First-principles data

Q: What does r2SCAN with spin–orbit coupling + Boltzmann transport with a constant mean free path give for AgCsCl₃ (I4/mmm, tetragonal) (r2SCAN lattice parameters and atomic positions) (remark: not checked against measurements; without dispersion, so weakly bound layers or chains may lie too far apart)?
A: The transverse orbital magnetoresistance Δρ/ρ (averaged over three axes, with field times mean free path at 100 T nm) is 1.5 %, the transverse orbital magnetoresistance Δρ/ρ (averaged over three axes, with field times mean free path at 1000 T nm) is 53 %, the longitudinal orbital magnetoresistance Δρ/ρ (averaged over three axes, with field times mean free path at 100 T nm) is 0.35 % and the longitudinal orbital magnetoresistance Δρ/ρ (averaged over three axes, with field times mean free path at 1000 T nm) is 6.8 %.

Q: What does LAK on r2SCAN geometries give for an In atom (neighbours O at 2.08, 2.11, 2.13, 2.21 and 2.22 Å; H at 2.08 Å; nearest metal Zn at 3.09 Å; 2.08 Å from the defect) at interstitial H (charge 0; as H on metal; nearest metals Zn at 1.9 Å, In at 2.1 Å, In at 2.4 Å, Zn at 2.8 Å and In at 3.3 Å) in amorphous In-Ga-Zn-O (In:Ga:Zn = 3:1:2) (remark: a learned potential made the glass; the structure isn't a minimum in HSE06; the isotropic part lacks core polarization; this form is never the stable one in HSE06)?
A: The isotropic ¹¹⁵In hyperfine coupling is -218 MHz, the principal ¹¹⁵In hyperfine value (smallest in size) is -205 MHz, the principal ¹¹⁵In hyperfine value (middle in size) is -222 MHz and the principal ¹¹⁵In hyperfine value (largest in size) is -228 MHz.

Q: What does transition-state theory on r2SCAN+rVV10 give for tetrakis(ethylmethylamido)hafnium adsorbed on a full inhibitor layer of butylphosphonic acid (bound by BuPO3H2 + OH* → PC4H10O3* + H2O; 3.3 per nm²), less one molecule per cell, on a-HfO₂ with a surface OH coverage of 6.7 per nm² (1.19 nm² periodic slab, gas held at 10 Pa) (remark: not checked against measurements; one patch of a glass that a learned potential made; with estimated vibrations)?
A: The log10 of the equilibrium fractional coverage by the intact molecule, ignoring reactions (250 °C) is -3.6.

Q: What does B2GP-PLYP-D3(BJ)//ωB97X-D3(BJ) give for gaseous IrCl2Br (name: bromodichloroiridium) (remark: not checked against measurements)?
A: The vertical ionization energy is 9.37 eV and the vertical electron affinity is 3.13 eV.